DFT results

According to r²SCAN+rVV10, a 3-atom iridium nucleus on the clean monoclinic WO3(001) surface (no reaction with the surface) (remark: this method missed its lab check) has an energy of the heaped or upright form relative to the flat-lying form of 0.72 eV.

At the optB88-vdW on rev-vdW-DF2 geometries level, an ordered monolayer of the thiol C8H18S (R-SH → RS* + ½ H2, R = octyl) on clean Ni(111) single-crystal surface (Γ = 3.85 molecules nm⁻², 1/cell) (remark: not checked against measurements; uncertain by about 0.2 μB) shows a Δμ_spin of the ferromagnetic slab (coated − uncoated) of -0.3 μB per molecule.

At the HISS level, Cl on O's site in amorphous In-Ga oxide (In:Ga = 3:1) (remark: a learned potential made the glass; not checked against measurements; a lower hop is often missed; one hop doesn't show how mobile it is) shows a σ(Ea) over sites, lowest single hop of Cl, q = +1 of 0.54 eV.

According to r²SCAN+rVV10, near-interface oxygen vacancy in a-Al2O3/a-SiO2 (6.1 Å into the amorphous SiO2 from interface 1, total charge 0, reaction: among the atoms of Si-Si + a free H atom, a step that forms Si-H) (remark: one path at one site in one model; may include a change elsewhere in the stack; the start is hardly a minimum; not checked against measurements) has a reaction energy of -3.40 eV.

At the HSE06 on r²SCAN geometries level, tin-doped InSb (F-43m) with a dopant concentration of 9.0×10²⁰ atoms/cm³ (6.25% of the indium replaced) (neutral dopants in a periodic supercell, lattice constants fixed at the undoped r2SCAN+rVV10 values, without SOC) (remark: not checked against measurements) shows a spectral weight of the band crossing EF after unfolding of 67 %, a Sn contribution to the band at the Fermi level of 12 % and a band weight on replaced host atom (undoped, at FS) of 3.2 %.

At the r2SCAN level, Al3Pd2 (P-3m1) (D513, (10-11) plane sheared toward [-12-10], other stresses relaxed) (remark: the indices depend on the axes' setting, which may be turned 180° about c from the usual one) shows an energy increase ΔE relative to the unsheared crystal at 1.4% shear strain of 0.8 meV per atom, an energy increase ΔE relative to the unsheared crystal at 3.5% shear strain of 4.8 meV per atom, an energy increase ΔE relative to the unsheared crystal at 7% shear strain of 18.6 meV per atom, an energy increase ΔE relative to the unsheared crystal at 10.5% shear strain of 40.8 meV per atom, an energy increase ΔE relative to the unsheared crystal at 14% shear strain of 70.8 meV per atom and an energy increase ΔE relative to the unsheared crystal at 17.5% shear strain of 107.2 meV per atom.

According to r²SCAN+rVV10, the band of the skeletal bend at CH bonded to two C and two Mo (one mode per cell) at the reacting site after the step Pt(MeCp)Me3 → Pt(MeCp)Me2* + Me* on uncovered (110) face of molybdenum (supercell cross-section 1.1 nm²) (remark: other bonds also changed, which the equation doesn't show; the product may have lower forms) has a portion of the band attributable to the stated motion of 19 %.

According to PBE0-D3(BJ)/SMD//B3LYP-D4 with no outer waters, the aqueous conversion of [Ti(C6H5O3)(OH)(H2O)3]²⁺ (distorted octahedral, singlet, ligand bound by 1 carbonyl O and 1 phenolic O) to [TiO(C6H6O3)(H2O)4]²⁺ (octahedral, singlet, ligand bound by 1 phenolic O, protonated at carbonyl O) (balanced by liquid water; ligand, in any protonation state: maltolate) (remark: not checked against measurements) has a ΔG°(25 °C) of 9.4 kJ mol⁻¹.